Relaxed structures from a DFT study of these cases:
- a Ga dangling bond (backed by three N) with added Cl near the interface of SiO2 on the polar faces of Al0.25Ga0.75N
- a Ga dangling bond (backed by three N) near the interface of SiO2 on the polar faces of Al0.25Ga0.75N

They can include metastable forms and reference structures, such as a clean host or a free molecule. Learned potentials proposed many of the starting structures, and made any amorphous part.

A periodic cell (Al20ClGa59H5N75O73Si33), relaxed in r2SCAN:
266
Lattice="11.4786 0 0 -0.4415 11.4701 0 0.8757 -0.6175 24.9292" pbc="T T T"
N 2.268 8.838 0.44
N 8.46 7.182 0.495
N 4.594 11.056 0.565
N 9.368 4.156 0.667
N 6.211 4.894 0.735
N 3.271 5.718 0.698
N 0.129 6.443 0.682
N 5.395 7.931 0.666
N 1.004 3.391 0.832
N 10.716 9.555 0.832
N 7.748 10.325 0.822
N 1.836 0.405 0.872
N 10.34 1.134 0.917
N 7.188 1.903 0.853
N 4.1 2.698 0.946
Ga 7.999 5.405 1.243
Ga 1.891 7.025 1.247
Ga 10.259 7.705 1.22
Ga 4.066 9.296 1.199
Ga 6.756 0.083 1.33
Ga 3.713 0.844 1.281
Ga 11.122 4.696 1.315
Ga 7.184 8.518 1.297
Al 1.013 10.056 1.271
Al 0.558 1.656 1.448
Ga 8.975 2.391 1.387
Ga 2.755 3.977 1.408
Al 4.991 6.176 1.363
Al 9.449 10.852 1.414
Ga 5.877 3.17 1.49
N 7.997 5.442 3.229
N 1.943 6.999 3.237
N 10.238 7.709 3.197
N 7.122 8.48 3.243
N 4.076 9.217 3.204
N 1.067 9.969 3.186
N 6.738 0.083 3.28
N 3.697 0.849 3.263
N 0.592 1.643 3.31
N 8.932 2.402 3.331
N 2.777 3.992 3.343
N 11.135 4.682 3.262
N 4.975 6.213 3.267
N 9.405 10.788 3.286
N 5.874 3.202 3.404
Ga 1.92 0.319 3.844
Ga 0.132 6.471 3.85
Ga 10.741 9.492 3.835
Ga 10.283 1.119 3.897
Ga 4.087 2.646 3.932
Ga 1.001 3.437 3.925
Ga 9.356 4.206 3.903
Al 6.285 4.968 3.915
Al 3.233 5.737 3.896
Ga 8.474 7.215 3.875
Al 5.391 7.981 3.857
Al 2.354 8.746 3.858
Ga 7.62 10.269 3.896
Ga 4.54 11.012 3.898
Ga 7.169 1.864 3.954
N 1.909 0.321 5.788
N 10.273 1.107 5.828
N 9.404 4.21 5.85
N 6.289 4.958 5.816
N 3.205 5.733 5.806
N 0.154 6.432 5.825
N 8.474 7.231 5.827
N 5.383 8.012 5.774
N 2.38 8.712 5.784
N 10.726 9.494 5.78
N 7.144 1.822 5.891
N 4.078 2.637 5.879
N 0.967 3.443 5.858
N 7.575 10.299 5.852
N 4.564 10.991 5.866
Ga 0.58 1.611 6.401
Ga 8.934 2.395 6.424
Al 11.143 4.682 6.434
Al 1.895 6.959 6.394
Ga 10.259 7.714 6.413
Al 4.112 9.242 6.442
Ga 1.021 10.001 6.39
Ga 9.38 10.774 6.407
Al 6.723 0.07 6.484
Ga 3.67 0.82 6.456
Ga 5.862 3.172 6.491
Ga 2.75 3.939 6.46
Ga 8.043 5.452 6.512
Ga 4.98 6.235 6.5
Ga 7.143 8.502 6.494
N 0.617 1.563 8.326
N 8.924 2.385 8.336
N 11.138 4.64 8.323
N 1.899 6.921 8.299
N 1.023 10.037 8.341
N 9.384 10.767 8.338
N 6.711 0.081 8.387
N 3.635 0.856 8.411
N 2.781 3.888 8.429
N 10.224 7.713 8.351
N 4.15 9.214 8.361
N 5.83 3.207 8.454
N 7.995 5.427 8.47
N 5.027 6.23 8.511
N 7.106 8.479 8.465
Al 1.893 0.325 8.934
Ga 10.281 1.116 8.891
Al 4.101 2.621 8.945
Ga 0.082 6.439 8.917
Ga 2.353 8.722 8.871
Ga 10.706 9.49 8.942
Ga 7.18 1.876 9.027
Ga 0.962 3.344 8.993
Ga 9.369 4.143 9.023
Ga 3.243 5.679 9.017
Ga 7.625 10.282 9.034
Ga 8.47 7.224 9.105
Ga 4.513 11.022 9.07
Al 6.29 4.932 9.15
Al 5.401 7.999 9.162
N 1.865 0.27 10.819
N 10.307 1.184 10.76
N 4.079 2.636 10.813
N 11.595 6.454 10.835
N 2.328 8.632 10.81
N 9.399 4.077 10.949
N 10.731 9.487 10.895
N 7.244 1.879 10.964
N 0.942 3.247 10.978
N 7.704 10.319 10.971
N 6.3 4.921 11.119
N 3.17 5.673 11.098
N 8.486 7.231 11.05
N 5.335 8.059 11.136
N 4.457 11.001 11.073
Al 1.821 6.919 11.242
Ga 2.707 3.815 11.346
Ga 1.039 9.955 11.274
Ga 9.523 10.888 11.425
Ga 3.606 0.908 11.545
Al 9.012 2.314 11.549
Ga 11.164 4.65 11.507
Ga 6.748 0.107 11.604
Al 0.53 1.391 11.625
Ga 5.847 3.066 11.605
Ga 8.157 5.401 11.697
Ga 10.278 7.722 11.696
Ga 7.214 8.568 11.744
Al 3.915 9.262 11.7
Ga 4.996 6.223 11.848
O 11.19 0.195 12.902
O 5.33 2.17 13.128
O 9.295 1.945 13.231
O 11.523 5.144 13.224
H 10.553 7.892 13.197
O 2.874 9.296 13.177
Cl 2.276 1.703 13.31
O 6.861 -0.126 13.365
O 8.843 5.34 13.375
O 7.456 8.897 13.528
O 4.983 6.157 13.676
Si 10.141 0.83 14.042
Si 10.23 5.261 14.187
Si 7.314 10.343 14.247
O 8.796 11.028 14.495
Si 5.425 2.492 14.704
O 6.636 3.577 14.836
Si 3.093 9.341 14.802
O 3.949 10.687 14.974
O 3.989 3.11 15.125
Si 4.371 6.482 15.139
O 11.018 1.475 15.242
O 10.298 3.968 15.155
O 10.297 6.54 15.211
O 3.901 8.02 15.202
O 3.052 5.517 15.359
O 5.768 1.264 15.702
O 1.353 3.405 15.652
O 6.509 10.3 15.661
O 1.802 9.407 15.782
Si 5.596 -0.326 15.943
Si 11.291 2.95 15.894
Si 2.856 3.98 15.862
O 8.012 5.537 16.015
Si 7.378 4.038 16.186
Si 9.158 6.662 16.343
O 5.361 6.364 16.439
O 8.716 8.23 16.498
O 8.394 2.902 16.723
O 10.928 9.704 16.696
Si 0.974 9.405 17.177
Si 9.476 9.392 17.348
O 3.155 3.877 17.426
O 6.245 4.13 17.355
O 4.663 10.77 17.43
O 10.87 2.927 17.474
O 8.566 10.711 17.6
Si 5.835 5.628 17.819
O 9.712 6.244 17.81
Si 9.337 2.876 18.047
O 1.073 7.985 17.994
O 1.478 10.578 18.212
O 7.155 6.195 18.613
Si 3.253 4.666 18.812
Si 8.504 0.033 18.944
O 9.098 1.528 18.887
O 4.602 5.572 18.859
O 9.844 8.883 18.85
Si 5.367 -0.323 18.971
O 8.912 4.117 19.015
O 1.97 5.631 18.961
Si 8.691 5.727 18.962
O 6.919 0.057 19.101
O 4.526 1.028 19.272
Si 1.483 7.125 19.321
Si 1.679 -0.349 19.737
O 3.332 3.491 19.9
O 4.509 9.844 19.864
O 2.065 1.207 19.972
O 2.732 7.873 20.018
O 11.176 10.865 20.124
Si 3.522 1.919 20.178
Si 9.952 9.817 20.175
O 8.628 10.728 20.26
O 9.108 6.393 20.364
O 11.736 6.908 20.383
Si 3.315 9.19 20.745
O 2.136 10.299 20.804
Si 10.325 7.125 21.131
O 10.111 8.717 21.331
O 4.197 1.942 21.645
O 5.78 -0.198 22.064
O 3.651 8.751 22.283
Si 5.198 1.178 22.631
O 10.195 6.497 22.659
O 6.157 8.644 23.131
O 5.35 4.224 23.195
O 1.572 7.301 23.208
O 11.482 4.242 23.271
O 2.74 4.705 23.323
O 10.166 1.908 23.368
O 6.394 1.956 23.409
O 8.765 4.108 23.355
O 7.405 6.266 23.382
O 8.177 -0.551 23.547
O 1.536 0.884 23.491
O 4.664 6.628 23.52
O 8.726 8.34 23.544
Ga 5.99 10.381 23.491
Si 2.68 8.392 23.551
O 10.315 10.358 23.609
Ga 7.003 3.737 23.718
Ga 1.168 5.569 23.654
Si 8.96 6.76 23.685
O 1.928 9.849 23.687
O 4.125 0.579 23.777
Si 10.188 3.456 23.777
Si 4.19 5.089 23.82
Si 6.143 7.243 23.813
Ga 11.264 0.599 23.864
Si 2.679 -0.074 24.043
Si 8.838 9.867 23.98
H 1.909 2.758 24.736
H 11.543 9.03 24.74
H 8.021 1.261 24.756
H 5.091 2.134 24.864

A periodic cell (Al20ClGa59H5N75O73Si33, charge -2), relaxed in r2SCAN:
266
Lattice="11.4786 0 0 -0.4415 11.4701 0 0.8757 -0.6175 24.9292" pbc="T T T"
N 2.252 8.858 0.423
N 8.448 7.202 0.491
N 9.353 4.174 0.647
N 4.58 11.071 0.551
N 6.199 4.912 0.715
N 3.257 5.735 0.68
N 0.113 6.46 0.665
N 5.385 7.948 0.654
N 7.174 1.921 0.834
N 0.988 3.408 0.811
N 10.703 9.576 0.815
N 7.736 10.342 0.803
N 1.819 0.422 0.85
N 10.325 1.152 0.899
N 4.085 2.715 0.925
Ga 7.985 5.422 1.243
Ga 1.875 7.041 1.242
Ga 10.249 7.724 1.221
Ga 4.052 9.312 1.197
Ga 6.743 0.101 1.326
Ga 3.697 0.862 1.279
Ga 11.107 4.713 1.308
Ga 7.171 8.537 1.299
Al 0.998 10.075 1.27
Al 0.544 1.675 1.44
Ga 8.959 2.41 1.382
Ga 2.74 3.994 1.399
Al 4.976 6.191 1.356
Al 9.435 10.871 1.409
Ga 5.861 3.187 1.48
N 3.679 0.869 3.245
N 11.118 4.703 3.242
N 7.981 5.46 3.216
N 1.927 7.019 3.218
N 10.223 7.728 3.184
N 7.106 8.5 3.232
N 4.06 9.235 3.185
N 1.051 9.989 3.17
N 6.72 0.104 3.264
N 0.575 1.665 3.292
N 8.914 2.424 3.316
N 2.76 4.014 3.321
N 4.96 6.231 3.251
N 9.388 10.809 3.271
N 5.856 3.222 3.382
Ga 1.902 0.342 3.847
Ga 10.724 9.511 3.836
Ga 10.267 1.142 3.898
Ga 4.068 2.67 3.933
Ga 0.987 3.461 3.926
Ga 9.345 4.227 3.908
Al 6.268 4.985 3.916
Al 3.216 5.755 3.898
Ga 0.116 6.488 3.856
Ga 8.459 7.233 3.877
Al 5.373 7.999 3.859
Al 2.337 8.765 3.854
Ga 7.602 10.291 3.897
Ga 4.521 11.033 3.899
Ga 7.148 1.887 3.954
N 1.886 0.347 5.774
N 10.251 1.132 5.815
N 0.952 3.473 5.84
N 9.395 4.235 5.841
N 6.272 4.974 5.8
N 3.186 5.755 5.789
N 0.139 6.451 5.812
N 8.458 7.25 5.814
N 5.362 8.032 5.759
N 2.361 8.736 5.761
N 10.707 9.513 5.766
N 7.553 10.32 5.835
N 4.543 11.011 5.848
N 7.118 1.845 5.877
N 4.054 2.662 5.858
Ga 0.561 1.65 6.408
Ga 8.907 2.423 6.425
Al 1.882 6.983 6.405
Ga 10.245 7.729 6.421
Al 4.09 9.261 6.447
Ga 1.004 10.024 6.392
Ga 9.36 10.796 6.401
Al 6.698 0.092 6.484
Ga 3.652 0.851 6.464
Ga 5.828 3.194 6.512
Ga 2.732 3.965 6.494
Al 11.136 4.7 6.461
Ga 8.022 5.468 6.52
Ga 4.958 6.249 6.514
Ga 7.122 8.518 6.495
N 0.587 1.609 8.312
N 8.888 2.421 8.321
N 11.139 4.661 8.339
N 1.88 6.961 8.283
N 10.209 7.732 8.345
N 4.126 9.231 8.349
N 0.997 10.067 8.325
N 9.355 10.789 8.316
N 6.683 0.102 8.37
N 3.611 0.88 8.39
N 2.767 3.918 8.423
N 7.091 8.496 8.447
N 5.793 3.227 8.453
N 7.98 5.442 8.461
N 5.019 6.245 8.481
Al 1.865 0.37 8.906
Ga 10.248 1.15 8.86
Ga 0.087 6.463 8.935
Ga 2.329 8.749 8.896
Ga 10.68 9.515 8.932
Ga 7.141 1.9 9.036
Al 4.051 2.651 9.034
Ga 9.367 4.17 9.04
Ga 7.591 10.304 9.026
Ga 0.998 3.372 9.109
Ga 3.228 5.695 9.098
Ga 8.455 7.235 9.105
Ga 4.481 11.045 9.084
Al 6.265 4.95 9.158
Al 5.38 8.005 9.157
N 10.214 1.192 10.717
N 1.798 0.352 10.761
N 0.126 6.49 10.846
N 2.279 8.739 10.841
N 4.054 2.601 10.852
N 10.688 9.519 10.879
N 7.216 1.891 10.957
N 0.913 3.236 11.041
N 9.377 4.111 10.957
N 3.197 5.828 11.028
N 8.486 7.234 11.04
N 7.662 10.33 10.953
N 6.278 4.934 11.11
N 5.358 8.073 11.104
N 4.436 10.984 11.056
Ga 0.983 10.058 11.239
Al 1.839 6.987 11.259
Ga 9.464 10.907 11.383
Al 0.443 1.448 11.504
Al 8.963 2.348 11.534
Ga 11.191 4.65 11.51
Ga 6.695 0.127 11.603
Ga 3.573 0.91 11.563
Ga 5.764 3.068 11.59
Ga 8.117 5.408 11.705
Ga 10.277 7.734 11.687
Ga 7.197 8.565 11.712
Al 3.937 9.243 11.702
Ga 4.937 6.23 11.83
Ga 2.737 3.866 12.13
O 11.2 0.302 12.844
O 9.251 1.98 13.221
O 5.471 2.139 13.153
O 11.417 5.214 13.224
H 10.524 7.944 13.187
O 3.094 9.011 13.254
O 6.839 -0.223 13.352
O 8.731 5.326 13.422
O 7.542 8.854 13.492
Cl 2.594 0.808 13.551
O 5.068 6.282 13.679
Si 10.137 0.869 13.986
Si 10.144 5.269 14.188
Si 7.367 10.294 14.199
O 8.833 11.026 14.408
Si 5.469 2.404 14.723
O 6.622 3.543 14.944
Si 3.182 9.192 14.862
O 4.044 10.523 15.07
O 10.98 1.48 15.229
O 4.016 2.927 15.199
O 10.283 3.984 15.175
Si 4.449 6.419 15.157
O 10.235 6.547 15.222
O 3.163 5.413 15.327
O 3.909 7.904 15.472
O 1.363 3.361 15.58
O 5.86 1.165 15.701
O 6.633 10.227 15.653
Si 2.886 3.887 15.794
O 1.81 9.337 15.753
Si 11.3 2.951 15.856
Si 5.269 11.048 15.954
O 8.037 5.464 16.125
Si 7.395 3.964 16.272
O 5.472 6.23 16.436
Si 9.146 6.637 16.39
O 8.689 8.202 16.565
O 10.931 9.656 16.711
O 8.432 2.83 16.777
Si 0.995 9.359 17.144
O 3.106 3.843 17.391
Si 9.482 9.362 17.379
O 10.927 2.923 17.461
O 6.308 4.041 17.49
O 4.846 10.702 17.474
O 8.592 10.695 17.656
Si 5.88 5.56 17.855
O 9.742 6.247 17.853
O 1.086 7.961 18.008
Si 9.413 2.85 18.068
O 1.512 10.546 18.168
O 7.18 6.147 18.685
Si 3.256 4.633 18.761
O 4.599 5.547 18.838
O 9.207 1.51 18.939
O 9.861 8.855 18.882
Si 5.457 -0.351 19.006
Si 8.568 0.033 19.003
O 8.988 4.093 19.041
O 1.984 5.605 18.968
Si 8.73 5.698 18.995
O 6.989 0.092 19.213
O 4.562 0.978 19.261
Si 1.514 7.101 19.324
Si 1.726 -0.373 19.686
O 2.095 1.187 19.916
O 3.366 3.462 19.855
O 4.583 9.81 19.892
O 2.768 7.855 20.014
Si 3.552 1.894 20.135
O 11.23 10.838 20.101
Si 10.007 9.796 20.193
O 8.693 10.715 20.314
O 9.149 6.369 20.401
O 11.779 6.877 20.406
Si 3.358 9.173 20.736
O 2.192 10.294 20.76
Si 10.37 7.107 21.152
O 10.187 8.703 21.351
O 4.204 1.935 21.613
O 5.768 -0.201 22.067
O 3.655 8.748 22.286
Si 5.193 1.183 22.618
O 10.219 6.502 22.689
O 6.163 8.655 23.118
O 5.334 4.225 23.185
O 1.558 7.32 23.197
O 10.156 1.923 23.345
O 8.754 4.112 23.327
O 11.479 4.244 23.254
O 2.73 4.734 23.301
O 6.392 1.966 23.384
O 7.41 6.283 23.373
O 8.166 -0.538 23.529
O 1.522 0.901 23.467
O 4.672 6.634 23.501
Si 2.665 8.411 23.545
O 8.732 8.359 23.518
Ga 5.98 10.388 23.498
Ga 1.152 5.586 23.645
O 1.92 9.873 23.65
O 10.302 10.381 23.584
Ga 6.992 3.749 23.71
Si 8.962 6.782 23.687
O 4.109 0.605 23.759
Si 10.176 3.468 23.762
Si 4.181 5.104 23.809
Si 6.143 7.256 23.807
Ga 11.252 0.618 23.856
Si 2.665 -0.054 24.025
Si 8.83 9.885 23.966
H 8.01 1.276 24.739
H 1.892 2.777 24.716
H 11.53 9.048 24.724
H 5.069 2.15 24.844

A periodic cell (Al20ClGa59H5N75O73Si33, charge -1, net moment 1 μB), relaxed in r2SCAN:
266
Lattice="11.4786 0 0 -0.4415 11.4701 0 0.8757 -0.6175 24.9292" pbc="T T T"
N 2.264 8.847 0.429
N 8.459 7.19 0.492
N 4.591 11.063 0.555
N 9.365 4.163 0.655
N 6.21 4.901 0.723
N 3.269 5.725 0.687
N 0.125 6.45 0.672
N 5.394 7.939 0.658
N 7.186 1.911 0.842
N 1.001 3.398 0.819
N 10.714 9.564 0.823
N 7.747 10.333 0.812
N 1.832 0.411 0.859
N 10.337 1.141 0.907
N 4.098 2.705 0.933
Ga 7.997 5.412 1.243
Ga 1.888 7.032 1.242
Ga 10.259 7.713 1.22
Ga 4.064 9.303 1.195
Ga 6.754 0.091 1.326
Ga 3.709 0.852 1.278
Ga 11.119 4.702 1.31
Ga 7.182 8.527 1.296
Al 1.011 10.064 1.27
Al 0.556 1.664 1.442
Ga 8.972 2.399 1.385
Ga 2.752 3.983 1.401
Al 4.989 6.182 1.357
Al 9.447 10.86 1.41
Ga 5.874 3.177 1.484
N 11.132 4.69 3.25
N 7.995 5.448 3.222
N 1.94 7.007 3.225
N 10.237 7.716 3.189
N 7.12 8.489 3.235
N 4.074 9.225 3.192
N 1.064 9.977 3.177
N 6.735 0.093 3.271
N 3.694 0.857 3.252
N 0.59 1.652 3.299
N 8.929 2.412 3.323
N 2.775 4.001 3.329
N 4.974 6.22 3.257
N 9.403 10.797 3.278
N 5.871 3.21 3.391
Ga 1.917 0.33 3.845
Ga 10.738 9.5 3.834
Ga 10.282 1.129 3.898
Ga 4.084 2.656 3.93
Ga 1 3.447 3.923
Ga 9.357 4.214 3.908
Al 6.282 4.974 3.915
Al 3.231 5.744 3.894
Ga 0.13 6.476 3.852
Ga 8.472 7.221 3.874
Al 5.388 7.988 3.855
Al 2.352 8.754 3.853
Ga 7.617 10.279 3.896
Ga 4.536 11.022 3.897
Ga 7.165 1.874 3.955
N 1.904 0.333 5.781
N 10.27 1.118 5.821
N 0.967 3.456 5.845
N 9.409 4.22 5.848
N 6.288 4.963 5.808
N 3.204 5.741 5.793
N 0.154 6.436 5.817
N 8.472 7.237 5.819
N 5.38 8.02 5.763
N 2.378 8.721 5.769
N 10.721 9.501 5.771
N 7.571 10.308 5.842
N 7.139 1.832 5.885
N 4.073 2.647 5.864
N 4.56 11 5.854
Ga 0.579 1.632 6.406
Ga 8.928 2.405 6.427
Al 1.896 6.967 6.395
Ga 10.259 7.716 6.413
Al 4.109 9.251 6.439
Ga 1.019 10.01 6.385
Ga 9.377 10.785 6.403
Al 6.717 0.079 6.484
Ga 3.669 0.836 6.459
Ga 5.849 3.18 6.503
Ga 2.748 3.95 6.474
Al 11.15 4.685 6.452
Ga 8.04 5.456 6.516
Ga 4.976 6.24 6.504
Ga 7.14 8.508 6.492
N 0.613 1.589 8.32
N 8.916 2.398 8.331
N 11.155 4.639 8.339
N 1.898 6.934 8.285
N 10.225 7.714 8.343
N 4.148 9.222 8.349
N 1.017 10.047 8.326
N 9.377 10.78 8.326
N 6.704 0.089 8.378
N 3.631 0.87 8.4
N 2.782 3.901 8.415
N 5.815 3.213 8.457
N 7.997 5.429 8.466
N 5.031 6.236 8.491
N 7.108 8.486 8.453
Al 1.885 0.344 8.911
Ga 10.28 1.134 8.884
Ga 0.094 6.444 8.924
Ga 2.351 8.729 8.868
Ga 10.696 9.496 8.925
Ga 7.168 1.885 9.029
Al 4.074 2.641 8.996
Ga 9.38 4.151 9.033
Ga 7.617 10.292 9.03
Ga 1.005 3.352 9.073
Ga 3.244 5.678 9.055
Ga 8.47 7.225 9.103
Ga 4.502 11.033 9.074
Al 6.285 4.939 9.151
Al 5.4 8.001 9.152
N 10.29 1.193 10.748
N 1.839 0.294 10.775
N 4.05 2.634 10.841
N 0.132 6.463 10.839
N 2.316 8.678 10.809
N 10.71 9.492 10.872
N 7.237 1.883 10.958
N 0.974 3.234 11.04
N 9.404 4.088 10.956
N 3.193 5.74 11.041
N 8.492 7.229 11.042
N 7.692 10.326 10.962
N 6.296 4.925 11.112
N 5.354 8.067 11.112
N 4.448 10.997 11.063
Al 1.843 6.948 11.236
Ga 1.013 9.989 11.214
Ga 9.505 10.896 11.405
Al 8.999 2.324 11.541
Ga 11.195 4.638 11.512
Ga 6.729 0.116 11.602
Ga 3.589 0.908 11.552
Al 0.521 1.399 11.602
Ga 5.808 3.063 11.591
Ga 8.146 5.4 11.696
Ga 10.286 7.721 11.686
Ga 7.214 8.566 11.727
Al 3.932 9.251 11.694
Ga 2.749 3.859 11.754
Ga 4.972 6.228 11.828
O 11.153 0.199 12.879
O 5.396 2.143 13.132
O 9.26 1.945 13.228
O 11.471 5.179 13.227
H 10.542 7.915 13.187
O 2.99 9.144 13.211
O 6.84 -0.181 13.357
Cl 2.367 1.23 13.439
O 8.784 5.334 13.396
O 7.497 8.875 13.512
O 5.018 6.235 13.669
Si 10.116 0.831 14.024
Si 10.184 5.264 14.184
Si 7.321 10.312 14.232
O 8.784 11.029 14.499
Si 5.44 2.452 14.702
Si 3.13 9.27 14.829
O 6.628 3.559 14.877
O 3.954 10.636 15.011
O 3.996 3.039 15.132
Si 4.406 6.46 15.144
O 11.003 1.473 15.22
O 10.281 3.97 15.157
O 10.263 6.54 15.216
O 3.095 5.479 15.329
O 3.92 7.982 15.352
O 1.353 3.388 15.594
O 5.796 1.221 15.699
O 6.526 10.251 15.653
Si 2.863 3.945 15.813
O 1.792 9.362 15.759
Si 5.62 -0.367 15.941
Si 11.293 2.947 15.861
O 8.018 5.495 16.065
Si 7.383 3.994 16.22
O 5.41 6.285 16.433
Si 9.144 6.644 16.362
O 8.69 8.209 16.523
O 8.41 2.858 16.737
O 10.919 9.674 16.695
Si 0.974 9.377 17.154
O 3.124 3.862 17.393
O 6.273 4.073 17.414
Si 9.468 9.371 17.353
O 4.72 10.739 17.444
O 10.898 2.916 17.455
O 8.566 10.695 17.615
Si 5.853 5.58 17.832
O 9.721 6.242 17.827
Si 9.374 2.854 18.045
O 1.072 7.97 17.997
O 1.483 10.559 18.182
O 7.162 6.157 18.646
Si 3.245 4.642 18.777
O 4.596 5.546 18.845
O 9.147 1.51 18.9
O 9.84 8.863 18.856
Si 5.397 -0.34 18.979
Si 8.524 0.026 18.96
O 8.95 4.095 19.017
O 1.969 5.613 18.954
Si 8.706 5.702 18.973
O 6.942 0.069 19.138
O 4.534 1.002 19.265
Si 1.493 7.108 19.316
Si 1.691 -0.37 19.707
O 2.071 1.185 19.949
O 3.33 3.467 19.867
O 4.537 9.825 19.872
O 2.75 7.853 20.008
O 11.19 10.845 20.106
Si 3.526 1.901 20.156
Si 9.965 9.8 20.174
O 8.646 10.715 20.275
O 9.126 6.368 20.378
O 11.754 6.891 20.39
Si 3.33 9.173 20.733
O 2.15 10.28 20.774
Si 10.341 7.11 21.136
O 10.134 8.704 21.332
O 4.198 1.939 21.626
O 5.775 -0.199 22.061
O 3.652 8.743 22.277
Si 5.196 1.181 22.62
O 10.206 6.497 22.669
O 6.16 8.65 23.123
O 5.346 4.225 23.188
O 1.566 7.31 23.202
O 8.763 4.108 23.34
O 11.483 4.243 23.26
O 2.739 4.719 23.31
O 10.165 1.914 23.354
O 6.394 1.961 23.391
O 7.409 6.273 23.376
O 8.175 -0.546 23.535
O 1.533 0.891 23.477
O 4.671 6.631 23.509
O 8.73 8.348 23.532
Si 2.675 8.399 23.545
Ga 5.988 10.386 23.49
Ga 1.164 5.576 23.648
O 10.312 10.367 23.593
Ga 7.001 3.741 23.712
Si 8.963 6.769 23.685
O 1.929 9.86 23.665
O 4.12 0.592 23.765
Si 10.186 3.46 23.768
Si 4.189 5.096 23.813
Si 6.146 7.25 23.808
Ga 11.262 0.606 23.859
Si 2.676 -0.066 24.032
Si 8.837 9.875 23.971
H 8.023 1.267 24.746
H 1.905 2.766 24.723
H 11.541 9.037 24.731
H 5.087 2.14 24.852
